Simulation summary

## Si(111), with one H on each top Si atom, band of the antisymmetric C-H stretch of CH3 bonded to N (6 modes per cell) at the reacting site after the step Si-H* + Hf(NEtMe)4 → Si-Hf(NEtMe)3* + HNEtMe, 1.2 nm² cell
GGA-PBEsol results
remark: the product may have lower forms
mean length of the stretching bonds: 1.111 Å

## α-cristobalite SiO2(101) with 4.9 NH2 per nm², band of the antisymmetric C-H stretch of CH3 bonded to N (the lower in wavenumber of 2 such; 3 modes per cell) at the reacting site after the step N-H* + Hf(NEtMe)4 → N-Hf(NEtMe)3* + HNEtMe, 1.6 nm² cell
GGA-PBEsol results
remark: one of several forms of this termination; the product may have lower forms
mean length of the stretching bonds: 1.112 Å